DFT results

1. monoclinic AgPbBi [C2/m, No. 12]: DFT-r2SCAN (remark: doubtful: the cells may differ in a second way, such as a distortion that only some of them made, so their differences needn't come from the stated change) mean bond length between the Pb site and its 8 nearest neighbours 3.263 Å